{"formula": "chalcopyrite AlCuSe₂", "case": "temperature: 300, mass of: Se, mass: 127.6", "xc": "Boltzmann equation in r2SCAN, with Se's mass set to 127.6", "relative coherence contribution to the lattice thermal conductivity at room temperature (BTE, r2SCAN, one element's mass changed) [%]": 1.46, "r2SCAN BTE 4ph share of heat-carrying phonon scattering at room temperature with mass substitution on one element [%]": 19.2, "Λ50 at room temperature (phonon BTE, r2SCAN, mass of one element changed) [nm]": 136.7, "lattice thermal conductivity along the a axis at room temperature from the Boltzmann transport equation in r2SCAN with the atomic mass of one element changed [W/m·K]": 7.23, "κl,b (300 K, BTE, r2SCAN, mass substitution on one element) [W/m·K]": 7.23, "κL along c at room temperature (r2SCAN BTE, mass of one atomic species changed) [W/m·K]": 7.61}
{"formula": "delafossite FeCuO₂", "sg": "#166", "xc": "DFT-r2SCAN", "energy of the first peak relative to the first inflection point [eV]": 2.7}
{"formula": "CrAgF₄", "sg": "#14", "xc": "DFT-r2SCAN", "G [GPa]": 25, "modulus of elasticity [GPa]": 65}
{"formula": "Al₃Zr₅(321) surface", "sg": "#140", "xc": "DFT-r2SCAN", "surface energy [J m-2]": 1.83}